Relaxed structures from a DFT study of one triplet O2 molecule in amorphous SiOₓ with x = 1.5 (modelled as Si44O66)

They can include metastable forms, forms that only their symmetry keeps from distorting, and reference structures, such as a clean host or a free molecule. Many lattices were held, and may come from another functional. Learned potentials proposed many of the starting structures, and made any amorphous part.

A cell of the film with one added O2 (68 O and 44 Si atoms, net moment 2 μB), relaxed in r2SCAN+rVV10:
112
Lattice="12.0841 -0.2065 0.1246 -0.2069 12.0452 -0.0414 0.1246 -0.0413 11.9298" pbc="T T T"
Si 6.67 8.335 0.125
O 4.616 4.917 0.27
Si 9.619 11.222 0.494
Si 4.143 3.408 0.597
Si 3.228 8.513 0.695
O 10.549 3.876 0.914
Si 8.789 8.276 1.046
O 2.603 3.44 1.093
Si 0.695 7.168 1.183
O 9.408 9.776 1.186
O 1.109 5.614 1.282
O 9.819 0.333 1.631
O 1.94 8.112 1.599
O 5.112 2.929 1.809
Si 5.219 8.757 1.804
Si 1.678 4.329 2.086
O 11.522 7.26 2.261
Si 10.87 3.321 2.44
O 5.614 10.217 2.417
O 0.417 3.388 2.498
O 8.912 7.613 2.524
O 5.56 7.521 2.813
Si 10.033 1.204 2.969
Si 5.615 3.33 3.328
Si 10.262 7.122 3.291
O 3.597 11.69 3.315
O 5.907 4.959 3.475
Si 5.11 11.161 3.606
O 8.617 1.523 3.681
O 6.296 0.367 3.835
Si 5.268 6.398 3.92
O 10.911 0.303 3.993
Si 2.634 4.957 4.088
Si 10.237 4.956 4.085
O 3.658 6.255 4.071
Si 7.094 1.755 4.188
O 1.098 11.727 4.169
O 2.509 8.976 4.311
O 2.782 1.836 4.446
O 1.481 8.317 4.381
Si 2.79 0.227 4.485
O 10.591 8.087 4.547
Si 3.771 3.092 4.786
O 11.567 5.145 5.025
O 5.06 10.266 4.967
Si 11.752 11.759 5.018
O 9.03 4.567 5.146
O 5.891 6.93 5.3
Si 0.901 5.002 5.577
O 11.275 10.36 5.645
O 3.147 11.81 5.91
Si 10.737 8.865 5.951
O 0.088 0.975 6.137
O 0.801 3.522 6.244
Si 4.36 10.805 6.347
O 10.335 2.651 6.405
O 4.072 3.178 6.396
Si 7.173 2.235 6.519
Si 9.033 3.642 6.504
O 1.196 6.092 6.718
O 7.906 10.488 6.816
Si 11.819 2.213 6.879
Si 6.193 7.192 6.855
O 7.634 7.901 6.998
O 11.794 8.096 6.954
Si 8.728 9.098 7.14
O 5.51 11.659 7.119
O 2.352 8.378 7.216
O 7.911 0.998 7.351
Si 1.004 7.516 7.427
Si 5.11 2.865 7.623
O 6.303 5.749 7.557
O 5.01 8.037 7.586
Si 7.049 11.61 7.614
Si 3.739 9.059 7.695
O 9.229 4.509 7.871
O 11.947 2.091 8.478
O 4.419 1.809 8.667
Si 5.793 4.767 8.744
O 0.879 7.161 8.998
O 10.925 10.409 9.13
O 3.551 9.592 9.217
O 7.047 11.389 9.21
Si 9.603 9.389 9.281
Si 8.701 4.73 9.392
O 7.144 4.3 9.559
Si 0.438 1.678 9.737
O 4.771 5.601 9.707
O 8.812 6.322 9.673
O 2.048 1.942 9.871
Si 3.613 1.53 10.047
O 1.24 10.649 10.054
Si 11.893 11.218 10.172
Si 9.945 7.319 10.302
Si 2.833 10.518 10.335
Si 7.858 10.507 10.294
O 3.703 -0.05 10.386
O 9.606 3.875 10.432
Si 12.058 6.491 10.374
O 12.017 4.882 10.688
O 6.774 9.444 10.88
O 11.725 2.295 11.026
O 4.318 2.391 11.236
Si 4.874 6.154 11.228
Si 11.003 3.728 11.251
O 6.333 6.847 11.42
O 8.482 11.489 11.436
O 3.711 7.229 11.586
O 0.573 7.457 11.554
O 11.159 11.136 11.633
O 3.055 9.814 11.767
O 9.775 7.323 11.941

A cell of the film with one added O2 (68 O and 44 Si atoms, net moment 2 μB), relaxed in r2SCAN+rVV10:
112
Lattice="12.0841 -0.2065 0.1246 -0.2069 12.0452 -0.0414 0.1246 -0.0413 11.9298" pbc="T T T"
Si 6.697 8.314 0.156
O 4.613 4.905 0.302
O 6.073 0.384 0.487
Si 9.686 11.184 0.503
Si 4.127 3.398 0.619
Si 3.249 8.494 0.739
O 10.565 3.847 0.931
O 6.968 1.079 0.951
O 2.579 3.414 1.086
Si 8.817 8.253 1.074
Si 0.726 7.147 1.208
O 9.432 9.755 1.212
O 1.125 5.591 1.318
O 9.874 0.309 1.626
O 1.965 8.089 1.653
Si 5.247 8.723 1.839
O 5.064 2.926 1.855
Si 1.681 4.295 2.109
O 11.538 7.235 2.262
Si 10.871 3.296 2.462
O 0.417 3.361 2.53
O 5.647 10.173 2.472
O 8.939 7.596 2.555
O 5.584 7.477 2.837
Si 10.044 1.171 2.977
Si 10.296 7.101 3.31
Si 5.617 3.295 3.362
O 3.601 11.632 3.35
O 5.919 4.92 3.52
O 8.611 1.451 3.672
Si 5.112 11.106 3.656
O 6.284 0.318 3.922
Si 5.276 6.362 3.949
O 10.929 0.284 4.007
Si 2.653 4.914 4.107
Si 10.251 4.934 4.108
O 3.662 6.225 4.085
Si 7.101 1.71 4.205
O 1.111 11.686 4.204
Si 2.802 0.185 4.521
O 2.802 1.795 4.478
O 10.67 8.07 4.55
Si 3.787 3.053 4.825
O 11.583 5.105 5.047
O 5.036 10.192 5.004
Si 11.762 11.74 5.04
O 9.044 4.549 5.17
O 5.889 6.896 5.333
Si 0.921 4.971 5.596
O 11.266 10.354 5.678
O 3.161 11.775 5.947
Si 10.768 8.841 5.962
O 0.105 0.962 6.151
O 0.821 3.505 6.291
O 10.354 2.634 6.429
O 4.086 3.144 6.436
Si 4.374 10.77 6.389
Si 7.197 2.207 6.535
Si 9.049 3.622 6.527
O 1.229 6.083 6.711
O 7.938 10.45 6.825
Si 11.835 2.192 6.908
Si 6.213 7.158 6.883
O 7.659 7.862 7.009
O 11.838 8.087 6.96
Si 8.757 9.055 7.143
O 5.543 11.627 7.125
O 2.388 8.358 7.237
O 7.939 0.964 7.356
Si 1.038 7.497 7.44
O 6.326 5.718 7.59
O 5.043 8.01 7.625
Si 7.083 11.575 7.622
Si 5.136 2.834 7.653
Si 3.772 9.03 7.741
O 9.243 4.49 7.893
O 11.957 2.053 8.505
O 4.456 1.771 8.698
Si 5.815 4.738 8.778
O 0.901 7.126 9.007
O 10.952 10.373 9.157
O 7.084 11.349 9.218
Si 9.639 9.339 9.281
O 3.593 9.546 9.27
Si 8.725 4.699 9.419
O 7.168 4.272 9.593
O 4.793 5.575 9.739
O 8.841 6.288 9.712
Si 0.461 1.641 9.76
O 2.072 1.905 9.881
Si 3.637 1.501 10.073
O 1.283 10.614 10.05
Si 11.933 11.176 10.192
Si 0.011 6.667 10.273
Si 9.981 7.286 10.33
Si 7.905 10.462 10.293
O 3.734 -0.077 10.423
O 9.638 3.836 10.445
Si 2.868 10.488 10.371
O 12.048 4.852 10.714
O 6.81 9.435 10.923
O 11.756 2.262 11.052
O 4.328 2.384 11.256
Si 11.032 3.695 11.271
Si 4.887 6.139 11.257
O 6.348 6.83 11.447
O 8.592 11.448 11.395
O 3.728 7.219 11.617
O 0.627 7.427 11.571
O 11.241 11.072 11.672
O 3.069 9.797 11.813
O 9.81 7.307 11.968

A cell of the film with one added O2 (68 O and 44 Si atoms, net moment 2 μB), relaxed in r2SCAN+rVV10:
112
Lattice="12.0841 -0.2065 0.1246 -0.2069 12.0452 -0.0414 0.1246 -0.0413 11.9298" pbc="T T T"
Si 6.674 8.334 0.097
O 4.574 4.924 0.241
Si 9.608 11.224 0.463
Si 4.133 3.407 0.573
Si 3.222 8.532 0.658
O 10.55 3.936 0.866
Si 8.805 8.261 0.99
O 2.601 3.413 1.093
Si 0.72 7.171 1.144
O 9.424 9.761 1.127
O 1.158 5.62 1.211
O 9.808 0.316 1.618
O 1.95 8.126 1.589
O 5.122 2.945 1.776
Si 5.211 8.79 1.761
Si 1.677 4.338 2.054
O 11.545 7.225 2.227
Si 10.851 3.353 2.386
O 5.564 10.269 2.354
O 0.396 3.422 2.46
O 8.938 7.589 2.461
O 5.538 7.57 2.794
Si 10.013 1.237 2.922
Si 5.597 3.36 3.301
Si 10.28 7.119 3.253
O 3.548 11.733 3.275
O 5.866 4.995 3.438
O 8.589 1.548 3.624
Si 5.06 11.201 3.553
O 6.25 0.404 3.8
O 8.404 10.473 3.845
Si 5.237 6.437 3.891
O 10.915 0.397 3.974
O 3.624 6.303 4.046
Si 2.616 4.99 4.061
Si 10.219 4.963 4.052
Si 7.073 1.777 4.157
O 7.79 9.469 4.188
O 1.073 11.748 4.162
O 2.749 1.876 4.425
Si 2.759 0.266 4.463
O 10.619 8.107 4.49
Si 3.752 3.124 4.759
O 5.003 10.289 4.905
O 11.54 5.135 5.004
Si 11.724 11.798 4.997
O 9.004 4.569 5.101
O 5.875 6.956 5.269
Si 0.882 5.011 5.549
O 11.205 10.401 5.592
Si 10.724 8.886 5.9
O 3.136 11.852 5.881
O 0.072 0.985 6.14
O 0.797 3.532 6.217
Si 4.343 10.833 6.303
O 10.326 2.667 6.371
O 4.068 3.204 6.368
Si 7.165 2.243 6.49
Si 9.019 3.653 6.464
O 1.16 6.108 6.689
Si 6.181 7.211 6.824
O 7.905 10.504 6.817
Si 11.807 2.233 6.859
O 11.806 8.141 6.892
O 7.626 7.912 6.972
O 2.36 8.391 7.112
Si 8.723 9.105 7.11
O 5.508 11.67 7.068
O 7.898 1.014 7.337
Si 1.006 7.55 7.371
O 6.284 5.767 7.522
Si 5.106 2.883 7.592
O 5.005 8.065 7.554
Si 3.728 9.08 7.641
Si 7.036 11.624 7.598
O 9.219 4.533 7.821
O 11.93 2.134 8.459
O 4.418 1.824 8.636
Si 5.791 4.785 8.715
O 0.902 7.227 8.953
O 10.906 10.455 9.087
Si 9.599 9.419 9.244
O 3.506 9.598 9.163
O 7.014 11.401 9.194
Si 8.706 4.762 9.344
O 7.151 4.332 9.525
O 8.826 6.356 9.61
Si 0.433 1.713 9.71
O 4.768 5.613 9.681
O 2.046 1.962 9.833
Si 3.608 1.54 10.013
O 1.218 10.677 10.014
Si 11.877 11.255 10.134
Si -0.002 6.742 10.201
Si 9.962 7.346 10.247
O 3.691 -0.043 10.341
Si 2.809 10.53 10.29
Si 7.841 10.514 10.264
O 9.619 3.913 10.382
O 12.03 4.924 10.631
O 6.773 9.43 10.84
O 11.737 2.339 11.004
O 4.312 2.393 11.21
Si 11.014 3.776 11.205
Si 4.857 6.161 11.204
O 6.319 6.842 11.415
O 8.459 11.488 11.418
O 3.699 7.246 11.55
O 0.594 7.484 11.519
O 11.143 11.169 11.593
O 3.029 9.823 11.72
O 9.791 7.313 11.885

A cell of the film (66 O and 44 Si atoms), relaxed in r2SCAN+rVV10:
110
Lattice="12.0841 -0.2065 0.1246 -0.2069 12.0452 -0.0414 0.1246 -0.0413 11.9298" pbc="T T T"
Si 6.68 8.301 0.141
O 4.559 4.896 0.299
Si 9.571 11.237 0.481
Si 4.141 3.37 0.623
Si 3.235 8.511 0.721
O 10.566 3.912 0.899
O 2.61 3.354 1.147
Si 8.802 8.286 1.051
O 1.196 5.582 1.238
Si 0.74 7.13 1.177
O 9.37 9.804 1.2
O 9.747 0.367 1.599
O 1.954 8.098 1.637
O 5.141 2.914 1.819
Si 5.232 8.761 1.815
Si 1.692 4.3 2.094
O 11.55 7.162 2.246
Si 10.855 3.336 2.424
O 5.622 10.231 2.412
O 0.398 3.402 2.504
O 8.952 7.62 2.524
O 5.571 7.536 2.84
Si 10.011 1.218 2.942
Si 5.616 3.325 3.346
Si 10.294 7.104 3.286
O 3.597 11.709 3.31
O 5.888 4.96 3.485
Si 5.103 11.16 3.608
O 8.616 1.525 3.702
O 10.924 0.313 3.933
O 6.296 0.355 3.881
Si 5.252 6.402 3.93
Si 10.219 4.948 4.09
Si 2.631 4.958 4.096
O 3.637 6.271 4.06
Si 7.094 1.75 4.217
O 1.098 11.727 4.153
Si 2.784 0.234 4.482
O 2.775 1.844 4.464
O 10.682 8.087 4.512
Si 3.77 3.096 4.802
O 5.01 10.233 4.947
O 11.552 5.114 5.027
Si 11.744 11.774 4.981
O 9.012 4.559 5.149
O 5.863 6.913 5.324
Si 0.892 4.997 5.578
O 11.242 10.387 5.615
Si 10.754 8.875 5.917
O 3.132 11.802 5.906
O 0.074 0.99 6.1
O 0.809 3.524 6.259
Si 4.349 10.8 6.337
O 10.336 2.665 6.425
O 4.085 3.175 6.412
Si 7.183 2.228 6.547
Si 9.03 3.649 6.519
O 1.167 6.101 6.71
O 7.914 10.484 6.782
Si 11.822 2.213 6.879
Si 6.194 7.194 6.869
O 11.823 8.138 6.93
O 7.643 7.896 6.98
Si 8.74 9.093 7.106
O 5.519 11.666 7.063
O 2.379 8.367 7.159
O 7.915 0.986 7.38
Si 1.018 7.536 7.405
Si 5.121 2.863 7.64
O 6.304 5.761 7.589
O 5.028 8.057 7.607
Si 7.046 11.59 7.592
Si 3.742 9.062 7.696
O 9.223 4.54 7.871
O 11.96 2.067 8.474
O 4.435 1.8 8.682
Si 5.799 4.768 8.768
O 0.901 7.202 8.983
O 10.92 10.433 9.124
Si 9.613 9.393 9.25
O 3.505 9.573 9.217
O 7 11.317 9.18
Si 8.711 4.747 9.399
O 7.157 4.311 9.577
Si 0.45 1.678 9.743
O 4.774 5.587 9.739
O 8.83 6.336 9.698
O 2.06 1.938 9.875
Si 3.621 1.514 10.056
O 1.218 10.643 10.093
Si 0.005 6.718 10.238
Si 11.88 11.228 10.186
Si 9.974 7.342 10.296
Si 2.814 10.503 10.349
Si 7.84 10.464 10.267
O 3.696 -0.069 10.384
O 9.625 3.881 10.42
O 12.034 4.899 10.658
O 6.786 9.376 10.863
O 11.746 2.314 11.024
Si 11.024 3.749 11.237
O 4.327 2.364 11.255
Si 4.864 6.131 11.264
O 8.441 11.469 11.404
O 6.333 6.797 11.481
O 3.719 7.23 11.609
O 0.622 7.446 11.552
O 11.119 11.152 11.633
O 3.051 9.803 11.78
O 9.821 7.379 11.935

A cell of the film with one added O2 (68 O and 44 Si atoms, net moment 2 μB), relaxed in r2SCAN+rVV10:
112
Lattice="12.1691 0.0529 -0.1121 0.053 12.0625 -0.1557 -0.1116 -0.1557 11.8774" pbc="T T T"
Si 7.681 4.589 -0.108
O 2.257 6.068 0.063
O 0.724 0.678 0.172
O 2.814 11.13 0.306
O 3.134 1.639 0.66
O 5.545 7.323 0.724
Si 1.849 7.518 0.676
O 0.238 7.695 0.756
O 8.709 10.949 0.799
Si 2.108 0.453 1.019
Si 11.275 6.604 0.977
O 6.883 0.92 1.221
O 7.686 4.866 1.485
O 12.113 5.333 1.581
Si 7.888 11.904 1.806
O 11.72 10.531 1.871
O 10.167 7.099 2.047
O 2.458 7.661 2.176
Si 5.481 7.048 2.34
O 1.859 0.421 2.623
O 6.94 10.901 2.641
O 8.927 0.655 2.824
O 11.364 9.762 2.754
O 2.415 5.12 2.856
Si 7.277 5.614 2.883
Si 3.295 6.514 3.004
O 5.7 8.531 3.044
O 8.319 8.646 3.009
Si 0.779 5.111 3.072
Si 9.066 7.202 3.255
O 10.877 2.431 3.419
Si 6.981 9.47 3.393
O 0.493 6.473 3.926
Si 9.852 1.28 3.972
O 6.813 4.446 3.957
Si 12.087 3.335 4.071
Si 1.735 0.83 4.208
O 1.258 2.384 4.343
O 10.75 0.087 4.623
O 3.422 6.834 4.593
O 3.182 0.752 4.942
O 5.046 2.624 4.963
O 7.023 9.827 4.964
O 8.846 1.933 5.051
Si 6.008 3.91 5.269
Si 0.262 7.206 5.348
O 0.819 8.744 5.275
Si 10.101 7.167 5.369
Si 0.055 11.957 5.39
O 5.613 0.039 5.492
O 11.567 3.852 5.52
Si 4.542 1.241 5.665
O 5.122 5.15 5.83
O 9.676 5.676 5.942
Si 4.214 6.498 5.982
Si 6.365 10.814 6.079
O 5.18 7.766 6.313
O 9.485 8.352 6.32
O 7.066 3.368 6.372
Si 0.584 9.934 6.367
Si 8.388 2.441 6.514
O 1.11 6.432 6.498
Si 10.543 4.48 6.606
O 11.981 0.932 6.75
O 9.547 3.347 7.163
Si 5.151 9.15 7.245
O 1.971 10.256 7.164
O 4.378 1.436 7.282
O 11.662 9.461 7.357
O 9.381 10.774 7.394
O 8.165 1.172 7.48
Si 2.419 6.51 7.481
Si 10.055 9.292 7.532
Si 7.979 11.634 7.561
O 11.392 5.062 7.839
O 3.102 3.535 8.141
O 1.995 1.117 8.244
Si 2.994 9.445 8.15
Si 0.39 1.198 8.335
O 2.391 7.93 8.311
Si 3.351 1.961 8.418
O 12.077 2.701 8.711
Si 2.328 4.755 8.971
Si 0.065 4.232 9.107
O 7.762 8.041 9.139
Si 6.26 8.666 9.229
O 12.04 0.208 9.328
Si 9.347 8.236 9.48
O 3.01 10.132 9.633
O 9.989 6.787 9.784
Si 7.378 11.353 9.808
O 3.83 1.772 9.953
O 5.343 7.584 10.017
O 6.339 10.082 10.042
O 11.522 4.689 10.385
O 6.569 0.631 10.475
Si 12.05 11.715 10.684
O 9.515 9.15 10.827
O 0.618 10.214 10.781
Si 10.308 5.641 10.898
Si 3.316 5.195 11.042
O 6.512 5.386 10.998
Si 2.203 9.943 11.031
O 9.015 4.701 11.128
O 10.51 11.597 11.102
Si 5.276 6.437 11.157
Si 9.159 10.711 11.167
Si 4.071 2.185 11.522
O 7.224 2.883 11.553
O 2.399 8.445 11.565
O 3.805 3.779 11.716
Si 6.302 1.573 11.769

A cell of the film with one added O2 (68 O and 44 Si atoms, net moment 2 μB), relaxed in r2SCAN+rVV10:
112
Lattice="12.1691 0.0529 -0.1121 0.053 12.0625 -0.1557 -0.1116 -0.1557 11.8774" pbc="T T T"
Si 7.688 4.579 -0.114
O 2.254 6.079 0.036
O 0.724 0.702 0.134
O 2.803 11.151 0.31
O 3.134 1.656 0.646
O 5.544 7.309 0.712
Si 1.858 7.523 0.672
O 0.249 7.715 0.757
O 8.701 10.95 0.796
Si 2.095 0.483 1.001
Si 11.281 6.629 0.973
O 6.872 0.919 1.216
O 7.692 4.845 1.482
O 12.11 5.348 1.571
Si 7.873 11.9 1.803
O 10.185 7.135 2.052
O 2.471 7.63 2.172
Si 5.489 7.025 2.325
O 1.813 0.48 2.599
O 6.921 10.89 2.627
O 8.903 0.651 2.833
O 2.407 5.092 2.843
Si 7.292 5.608 2.873
Si 3.303 6.474 2.993
O 5.711 8.507 3.026
O 8.326 8.653 3.025
Si 0.771 5.105 3.062
Si 9.073 7.207 3.252
O 10.858 2.423 3.422
Si 6.975 9.464 3.388
O 3.066 10.166 3.536
O 0.497 6.458 3.932
Si 9.848 1.259 3.974
O 6.833 4.457 3.966
Si 12.062 3.341 4.066
Si 1.727 0.855 4.195
O 1.235 2.4 4.367
O 10.763 0.06 4.592
O 3.433 6.788 4.583
O 3.623 9.789 4.558
O 3.184 0.794 4.907
O 5.056 2.645 4.962
O 6.997 9.831 4.956
O 8.857 1.896 5.077
Si 6.026 3.921 5.277
Si 0.253 7.199 5.347
O 0.785 8.747 5.258
Si 10.091 7.161 5.373
Si 0.063 11.956 5.377
O 5.606 0.053 5.483
O 11.539 3.88 5.504
Si 4.54 1.26 5.652
O 5.151 5.162 5.853
O 9.645 5.684 5.965
Si 4.221 6.498 5.983
Si 6.353 10.826 6.073
O 5.167 7.784 6.303
O 9.482 8.361 6.31
O 7.08 3.364 6.375
Si 0.579 9.934 6.361
Si 8.394 2.43 6.528
O 1.112 6.454 6.504
Si 10.528 4.489 6.611
O 11.973 0.937 6.732
O 9.552 3.341 7.173
Si 5.151 9.16 7.247
O 1.965 10.242 7.165
O 4.362 1.438 7.268
O 11.657 9.468 7.353
O 9.375 10.777 7.387
O 8.16 1.175 7.509
Si 2.424 6.516 7.483
Si 10.051 9.297 7.525
Si 7.971 11.633 7.561
O 11.389 5.067 7.836
O 3.08 3.531 8.12
O 1.982 1.107 8.247
Si 2.997 9.448 8.156
Si 0.375 1.197 8.323
O 2.406 7.928 8.326
Si 3.336 1.96 8.407
O 12.072 2.703 8.702
Si 2.321 4.753 8.96
Si 0.06 4.234 9.104
O 7.766 8.031 9.126
Si 6.265 8.658 9.221
O 12.007 0.204 9.307
Si 9.348 8.236 9.472
O 3.014 10.141 9.637
O 9.995 6.789 9.777
Si 7.374 11.344 9.806
O 3.827 1.785 9.939
O 5.35 7.572 10.003
O 6.346 10.067 10.049
O 11.523 4.692 10.385
O 6.558 0.62 10.471
Si 12.044 11.719 10.667
O 9.507 9.148 10.821
O 0.623 10.224 10.773
Si 10.313 5.649 10.897
Si 3.315 5.197 11.024
O 6.514 5.371 10.994
Si 2.206 9.957 11.035
O 9.022 4.708 11.13
Si 5.279 6.426 11.143
O 10.514 11.586 11.116
Si 9.156 10.709 11.167
Si 4.074 2.195 11.508
O 7.238 2.872 11.538
O 2.412 8.464 11.581
O 3.811 3.788 11.709
Si 6.302 1.571 11.76

A cell of the film with one added O2 (68 O and 44 Si atoms, net moment 2 μB), relaxed in r2SCAN+rVV10:
112
Lattice="12.1691 0.0529 -0.1121 0.053 12.0625 -0.1557 -0.1116 -0.1557 11.8774" pbc="T T T"
Si 7.673 4.605 -0.125
O 2.254 6.06 0.061
O 0.738 0.631 0.157
O 2.844 11.117 0.303
O 10.997 2.817 0.485
O 9.926 2.232 0.579
O 3.125 1.635 0.658
O 5.526 7.334 0.726
Si 1.86 7.516 0.67
O 0.25 7.716 0.738
O 8.725 10.977 0.8
Si 2.117 0.432 1.014
Si 11.278 6.636 0.969
O 6.901 0.951 1.218
O 7.686 4.858 1.474
O 12.111 5.363 1.577
Si 7.876 11.909 1.804
O 10.187 7.146 2.049
O 2.457 7.648 2.176
Si 5.476 7.042 2.339
O 1.851 0.397 2.617
O 6.905 10.888 2.594
O 8.889 0.63 2.876
O 2.404 5.109 2.86
Si 7.285 5.614 2.871
Si 3.29 6.5 3.005
O 8.309 8.652 3.001
Si 0.767 5.113 3.07
O 5.691 8.52 3.056
Si 9.069 7.215 3.246
O 10.857 2.41 3.44
Si 6.968 9.474 3.377
O 0.49 6.466 3.939
Si 9.843 1.251 3.998
O 6.829 4.452 3.955
Si 12.071 3.328 4.063
Si 1.733 0.828 4.199
O 1.248 2.381 4.315
O 10.759 0.054 4.615
O 3.418 6.824 4.593
O 3.184 0.766 4.927
O 7.03 9.855 4.942
O 5.052 2.635 4.957
O 8.856 1.902 5.092
Si 6.019 3.916 5.265
O 0.797 8.756 5.268
Si 0.257 7.212 5.353
Si 10.095 7.17 5.37
Si 0.061 11.957 5.395
O 5.614 0.052 5.482
O 11.564 3.85 5.515
Si 4.542 1.252 5.656
O 5.134 5.156 5.827
O 9.674 5.677 5.939
Si 4.219 6.5 5.978
Si 6.37 10.828 6.067
O 5.187 7.771 6.296
O 9.478 8.352 6.324
O 7.072 3.371 6.373
Si 0.58 9.936 6.377
Si 8.389 2.442 6.538
O 1.113 6.456 6.506
Si 10.544 4.482 6.603
O 11.968 0.946 6.744
O 9.548 3.356 7.176
Si 5.158 9.156 7.227
O 1.969 10.247 7.176
O 4.375 1.439 7.273
O 11.655 9.461 7.362
O 9.379 10.782 7.386
O 8.158 1.186 7.52
Si 2.426 6.514 7.484
Si 10.046 9.298 7.533
Si 7.977 11.641 7.565
O 11.402 5.061 7.829
O 3.108 3.538 8.138
Si 3.011 9.442 8.145
O 1.987 1.126 8.226
Si 0.382 1.202 8.331
O 2.412 7.928 8.323
Si 3.348 1.962 8.411
O 12.068 2.699 8.729
Si 2.33 4.754 8.967
Si 0.066 4.235 9.106
O 7.744 8.023 9.117
Si 6.251 8.667 9.219
O 12.046 0.195 9.314
Si 9.323 8.23 9.473
O 3.063 10.125 9.63
O 9.982 6.786 9.764
Si 7.383 11.349 9.809
O 3.817 1.763 9.948
O 5.321 7.6 10.013
O 6.347 10.077 10.041
O 11.528 4.716 10.379
O 6.574 0.626 10.477
O 0.668 10.185 10.743
Si 12.077 11.671 10.658
O 9.464 9.119 10.839
Si 10.305 5.656 10.891
Si 3.316 5.191 11.039
O 6.521 5.427 10.993
Si 2.249 9.927 11.022
O 9.013 4.712 11.119
O 10.546 11.517 11.083
Si 5.266 6.454 11.155
Si 9.16 10.694 11.167
Si 4.063 2.176 11.517
O 7.175 2.913 11.508
O 2.439 8.432 11.566
O 3.806 3.773 11.708
Si 6.297 1.58 11.76

A cell of the film with one added O2 (68 O and 44 Si atoms, net moment 2 μB), relaxed in r2SCAN+rVV10:
112
Lattice="12.1691 0.0529 -0.1121 0.053 12.0625 -0.1557 -0.1116 -0.1557 11.8774" pbc="T T T"
Si 7.685 4.608 -0.083
O 0.743 0.702 0.146
O 2.248 6.076 0.059
O 2.821 11.141 0.288
O 3.15 1.648 0.667
O 5.503 7.349 0.748
Si 1.847 7.528 0.676
O 0.237 7.711 0.765
O 8.669 10.938 0.789
Si 2.116 0.463 1.005
Si 11.275 6.62 0.985
O 6.866 0.925 1.221
O 7.724 4.879 1.507
O 12.113 5.342 1.579
Si 7.874 11.908 1.801
O 10.176 7.119 2.063
O 2.459 7.667 2.174
Si 5.473 7.058 2.36
O 1.842 0.413 2.606
O 6.934 10.917 2.659
O 8.94 0.658 2.786
O 2.416 5.127 2.86
Si 7.278 5.625 2.892
Si 3.288 6.526 3.016
O 8.32 8.662 3.004
Si 0.78 5.11 3.068
O 5.7 8.539 3.066
Si 9.065 7.219 3.261
O 10.889 2.417 3.421
Si 6.983 9.481 3.401
Si 9.86 1.259 3.949
O 6.802 4.439 3.939
O 0.486 6.463 3.931
Si 12.098 3.328 4.065
Si 1.73 0.821 4.193
O 1.273 2.381 4.334
O 10.754 0.057 4.593
O 3.399 6.859 4.604
O 3.176 0.718 4.924
O 5.03 2.596 4.936
O 8.841 1.895 5.025
O 7.038 9.824 4.974
Si 5.986 3.887 5.235
O 0.79 8.749 5.245
Si 0.25 7.207 5.345
Si 10.093 7.163 5.373
Si 0.053 11.951 5.378
O 5.603 0.02 5.505
O 11.585 3.85 5.515
Si 4.527 1.22 5.655
O 5.08 5.121 5.777
O 9.672 5.659 5.912
Si 4.202 6.484 5.977
Si 6.362 10.798 6.09
O 7.053 3.337 6.328
O 5.191 7.732 6.327
O 9.476 8.328 6.348
Si 0.584 9.93 6.353
Si 8.38 2.419 6.479
O 1.098 6.451 6.504
Si 10.54 4.468 6.586
O 11.966 0.927 6.737
O 9.545 3.324 7.119
O 1.979 10.23 7.145
Si 5.158 9.124 7.25
O 4.346 1.431 7.268
O 11.665 9.458 7.345
O 9.384 10.771 7.378
O 8.158 1.165 7.463
Si 2.411 6.503 7.482
Si 10.059 9.292 7.535
Si 7.982 11.629 7.558
O 11.363 5.056 7.833
O 3.075 3.523 8.145
Si 2.998 9.43 8.144
O 6.563 5.551 8.178
O 1.97 1.101 8.257
Si 0.363 1.193 8.329
O 2.399 7.916 8.323
Si 3.328 1.949 8.416
O 7.729 5.256 8.395
O 12.059 2.702 8.697
Si 2.309 4.75 8.969
Si 0.044 4.233 9.101
O 7.775 8.087 9.176
Si 6.263 8.688 9.249
O 11.991 0.212 9.323
Si 9.365 8.259 9.495
O 3.007 10.131 9.62
O 10.001 6.806 9.793
Si 7.393 11.369 9.805
O 3.823 1.759 9.947
O 6.329 10.119 10.039
O 5.351 7.617 10.054
O 11.508 4.69 10.383
O 6.605 0.66 10.47
Si 12.045 11.729 10.685
O 9.551 9.167 10.84
O 0.618 10.231 10.774
Si 10.308 5.655 10.905
Si 3.306 5.205 11.034
Si 2.202 9.951 11.02
O 9.006 4.726 11.129
O 6.497 5.408 11.062
Si 5.26 6.46 11.181
Si 9.167 10.721 11.176
O 10.52 11.61 11.158
Si 4.073 2.19 11.51
O 7.225 2.904 11.573
O 2.393 8.455 11.563
O 3.8 3.784 11.695
Si 6.307 1.588 11.767
